Computed values

We ran r²SCAN-D4/SMD//B3LYP-D4 with no outer waters and a literature proton hydration energy on the aqueous equilibrium C6H6O7²⁻ ⇌ C6H5O7³⁻ + H⁺ (ligand, in any protonation state: citrate) (remark: the same calculation in ωB97M-V/SMD missed its lab check; the method's mean absolute error on like measurements is 3.4 log units) and found that its −log Ka at 25 °C is 14.1.
We ran DLPNO-CCSD(T)/CBS//B3LYP-D4 plus ωB97M-V/SMD solvation with no outer waters and a literature proton hydration energy on the aqueous equilibrium [Sn(HO2)(OH)3(H2O)2] ⇌ [Sn(HO2)(OH)4(H2O)]⁻ + H⁺ (ligand, in any protonation state: peroxide) (remark: the same calculation in ωB97M-V/SMD missed its lab check; the method's mean absolute error on like measurements is 4.4 log units) and found that its −log Ka at 25 °C is 4.6.